r²SCAN+rVV10 predicts that AgBa4LiNa2Te4F4 in P-4m2, #115 has a bulk modulus B of 39 GPa.

the study of a defect (r²SCAN+rVV10, along one configuration coordinate) predicts that Cd_In in Ga2InTe3 in C2/m, #12 has an acceptor emission bandwidth at RT of 0.22 eV and a Huang-Rhys factor of the defect of 7.5.

r²SCAN predicts that FeZr2H5 in P4/ncc, #130 has a modulus of rigidity of 77 GPa and a Young's modulus of 195 GPa.

r²SCAN gives HgHf in P21/m, #11 a total magnetic moment per atom of 0.00 μB per atom.